DFT results

PBEsol predicts that Se4Sr5Te (Immm, orthorhombic) (+1.2% uniaxial strain along [001]) has a frequency of the lowest Γ-point optical mode (negative values denote imaginary frequencies) of 55.51 cm-1, an average electronic part of the relative permittivity of 5.572 and a long-wavelength index of refraction (isotropic average) of 2.361.
Stillinger-Weber (force field) predicts that HgS2Se2Zn3 (Pm, monoclinic) (+3% uniaxial strain along [100]) has a frequency of the lowest Γ-point optical mode (negative values denote imaginary frequencies) of 66.90 cm-1.
PBEsol predicts that AlCoIrNi (Pmmm, orthorhombic) has a frequency of the lowest Γ-point optical mode (negative values denote imaginary frequencies) of 143.9 cm-1.
PBEsol predicts that AuCa2Pt (P4/mmm, tetragonal) has a frequency of the lowest Γ-point optical mode (negative values denote imaginary frequencies) of 62.30 cm-1, a phonon-limited basal-plane resistivity at room temperature of 10.78 uOhm cm, a c-axis electron-phonon resistivity at room temperature of 11.64 uOhm cm, a total EPC strength λ of 0.288 and an electron mean free path at room temperature of 12.31 nm.
r2SCAN predicts that Ag7Co (I4/mmm, tetragonal) (remark: not the ground state) has a frequency of the lowest Γ-point optical mode (negative values denote imaginary frequencies) of 80.27 cm-1.
PBEsol predicts that In2MgN4Sn (I-42m, tetragonal) (on the lattice of MgGa2SnN4) has a frequency of the lowest Γ-point optical mode (negative values denote imaginary frequencies) of 119.0 cm-1.
PBEsol gives AuK4P2Rb (R-3m, rhombohedral) a frequency of the lowest Γ-point optical mode (negative values denote imaginary frequencies) of 43.88 cm-1, an average electronic part of the relative permittivity of 6.196 and a long-wavelength index of refraction (isotropic average) of 2.489.
PET-MAD-S 1.6 (machine-learned potential) predicts that Re3Ta (P2/m, monoclinic) has a frequency of the lowest Γ-point optical mode (negative values denote imaginary frequencies) of 68.06 cm-1.
r2SCAN+D3(BJ) predicts that rhombohedral Bi2Te3 has a frequency of the lowest Γ-point optical mode (negative values denote imaginary frequencies) of 38.56 cm-1, a mean κ_lat (T = 300 K) of 1.654 W/m·K, a κL perpendicular to c at room temperature of 2.194 W/m·K and a directionally averaged lattice thermal conductivity at room temperature without isotope scattering of 1.664 W/m·K. As measured, it has a thermal conductivity of 3 W/(m K) and a thermal conductivity of 0.015 W/(cm K), or 1.5 W/(m K) (in the basal plane, 298 K).
PBEsol gives Ca3ZnO4 (Pm) a frequency of the lowest Γ-point optical mode (negative values denote imaginary frequencies) of 63.99 cm-1.
HISS gives CrCoGe (P63/mmc) (remark: doubtful: it relaxed to a cell whose proportions differ from the given one's by over 8%) a frequency of the lowest Γ-point optical mode (negative values denote imaginary frequencies) of -271.9 cm-1.
HSE06 predicts that Au2PdZn2 (R-3m, rhombohedral) (-1% biaxial strain in the (0001) plane) has a frequency of the lowest Γ-point optical mode (negative values denote imaginary frequencies) of 97.46 cm-1.
SOGGA11 predicts that Nb2O5 (C2/m) (remark: doubtful: it relaxed to a cell whose proportions differ from the given one's by over 8%) has a frequency of the lowest Γ-point optical mode (negative values denote imaginary frequencies) of 106.7 cm-1, an average electronic part of the relative permittivity of 3.954 and a long-wavelength index of refraction (isotropic average) of 1.988. In experiments on Nb2O5 (B, C2/c), the refractive index is 2.64 (at 632.8 nm).
r2SCAN predicts that La3BiS3 (C2/m) has a frequency of the lowest Γ-point optical mode (negative values denote imaginary frequencies) of 29.58 cm-1.
PBEsol gives GeIKO6 (P312, trigonal) (+2.4% uniaxial strain along [1-100]) a frequency of the lowest Γ-point optical mode (negative values denote imaginary frequencies) of 101.5 cm-1, an average electronic part of the relative permittivity of 3.166 and a long-wavelength index of refraction (isotropic average) of 1.779.
PBEsol gives Ni2AuGa (P4/mmm) (+1.2% biaxial strain in the (001) plane) a frequency of the lowest Γ-point optical mode (negative values denote imaginary frequencies) of 100.2 cm-1.